{"compound": "hydroxylated bixbyite In2O3(111), with 3.4 bridging OH per nm²", "system": "surface O atom (bonded to 3 In, and to Ga of the adsorbate; 0.4 Å below the adsorbate-free surface's top heavy atom) beside the adsorbed product of the step O-H* + GaMe3 → O-GaMe2* + CH4, coverage 0.56 per nm²", "method": "PBEsol ΔSCF on r²SCAN+rVV10 geometries", "remark": "its lab check passed, but had no case like this; the product may have lower forms", "core-level O 1s binding energy (from the vacuum level of the adsorbate-free surface, calibrated to one measured line) [eV]": 534.37, "core-level O 1s binding-energy shift (relative to the substrate's own line) [eV]": 0.31}
{"compound": "zinc-blende ZnSe", "space_group": "F-43m", "system": "Sb on Se's site, charge -1, no free-carrier scattering, 1e20 defects/cm³", "method": "HSE06 (partly with r²SCAN force constants) + T-matrix and Boltzmann transport", "remark": "the same calculation in r2SCAN missed its lab check on dopants that give free carriers; the defect's scattering is probably a little low; the change in the bonds probably reaches beyond the atoms calculated", "lattice thermal conductivity at 300 K (free paths limited by boundaries to 20 nm) [W/(m K)]": 3.69, "lattice thermal conductivity at 300 K (free paths limited by boundaries to 100 nm) [W/(m K)]": 7.12, "lattice thermal conductivity at 300 K (free paths limited by boundaries to 1000 nm) [W/(m K)]": 11.7}
{"compound": "cubic CaF2", "space_group": "Fm-3m, #225", "system": "Br dopant on a F site, under the most favourable growth conditions for the dopant, Δμ_Br = -3.53 eV and Δμ_F = -6.36 eV relative to the elemental phases", "method": "r²SCAN with HSE06 band edges", "remark": "an unsure finite-size correction; not checked against measurements", "formation energy with Fermi level at valence band top (charge +2) [eV]": -1.81}
{"compound": "amorphous InGaZnO4 with a low mass density of 5.24 g cm⁻³", "system": "In atom (bonded to 5 O; 3.94 Å from the defect) at an O vacancy with one H 2.4 Å away (charge -1; as H on metal; the missing O was bonded to 1 Ga and 2 Zn; the metals nearest to the vacant site are Zn at 1.5 Å, Ga at 1.6 Å, Zn at 1.6 Å, Zn at 3.5 Å and Ga at 3.6 Å)", "method": "HSE06 on r²SCAN geometries", "remark": "such values missed their lab check, which had only other elements; a learned potential made the glass; metals trap two of the electrons, and in HSE06 such forms are almost never as stable as charge +1", "quadrupole coupling C_Q of ¹¹⁵In [MHz]": -220}